When Nb15O37 [Fmmm] is calculated with DFT-r2SCAN, the atomic volume is 14 Å³ per atom.
We ran r2SCAN+rVV10 on Tl2WO4 [Fddd] and found that its net magnetization is 0.0 μB per atom.